First-principles data

Compound; Symmetry; Functional; Result
AgScP2S6; P-31c; HSE06+D3; total magnetic moment per atom 0.00 μ_B/atom
hexagonal Ru3Si2Th; P6/mmm; PBE; formation energy per atom -0.73 eV per atom
Li2PdH3; R-3m; r2SCAN; volume per atom 8.6 Å³ per atom
cubic Li3S4V; P-43m; r2SCAN; formation energy per atom -1.26 eV per atom